Calculated properties

We ran r²SCAN on Cs3SmP2O8 [P-3m1, No. 164] and found that its cell volume per atom is 18.2 Å3/atom.
We ran r²SCAN+rVV10 on BPI3Br3 [Pnma, No. 62] and found that its cell volume per atom is 33.2 Å3/atom.
We ran r²SCAN on CsTc(SO4)2 [P-3] and found that its cell volume per atom is 15.4 Å3/atom.
When Zn4AgY5 [P4/mmm, No. 123] is calculated with r²SCAN, the cell volume per atom is 22.9 Å3/atom.